Calculated properties

At the LDA level, CuNiO2 [C2/m] (+1% biaxial strain in the (001) plane, other dimensions held) shows a density of states within about 0.2 eV of the Fermi energy of 0.366 states/eV per atom, a mean Fermi speed of 2.315 10⁵ m/s, a spin polarization P close to the Fermi level of 50.56 % and a maximum atom-resolved spin moment of 1.019 μ_B.
At the RS-DDH level, Cd2Zn3S2Se3 [Imm2] (+1.5% biaxial strain in the (001) plane, other dimensions held) shows a calculated lowest direct bandgap of 2.016 eV.
At the PBEsol level, LaAlF6 [R-3] shows a second-order elastic constant C33 of 39.33 GPa, a second-order elastic constant C44 of 19.02 GPa, a Poisson's ratio ν_H in the Hill approximation of -0.171, a polycrystalline P-wave velocity of 2.877 km s⁻¹, an isotropic aggregate V_S of 2.178 km s⁻¹ and a Debye temperature derived from elastic moduli of 268.8 K.
At the HSE12s level, V5Cr [Cmmm] (remark: doubtful: it relaxed to a cell whose proportions differ from the given one's by over 8%) shows a calculated band gap of 0.00 eV.